First-principles data

When a free-standing (101) slab of tetragonal (P42/nmc) Hf0.5Zr0.5O2 with 6 cation layers (indexed on a 3.6 × 3.6 × 5.2 Å cell, Hf and Zr in alternate planes, bare, doped with 1 Y for Hf and 1 interstitial H per 45 Å² cell, dopants in the second cation layer) is calculated with r2SCAN+rVV10 (remark: this method missed its lab check; the doped film is only metastable; the doped film is only metastable with the dopants in the middle), the ΔE_seg of Y from the middle of the slab (favorable if < 0) is -0.496 eV per Y. We ran LDA on r2SCAN+rVV10 geometries on a freestanding (111)-oriented HfO2 thin film 6 cation layers thick, cut from the ferroelectric orthorhombic Pca2_1 phase (polar axis c, with 1 × (OH⁻ added on the positive face and H⁺ added on the negative face), doped with 2 Y for Hf and 1 O vacancy per 45 Å² cell, dopants in the outermost cation layer at the polarization's positive face) (remark: the same calculation in r2SCAN+rVV10 missed its lab check; includes a lasting rearrangement of the host) and found that its ΔE_seg of Y from the middle of the slab (favorable if < 0) is -1.203 eV per Y. When a freestanding ZrO2 membrane with (111) faces and 6 cation layers, derived from the monoclinic P21/c polymorph (bare, doped with 2 Y for Zr and 1 O vacancy per 49 Å² cell, dopants in the second cation layer) is calculated with r2SCAN+rVV10 (remark: this method missed its lab check), the ΔE_seg of Y from the middle of the slab (favorable if < 0) is -0.559 eV per Y.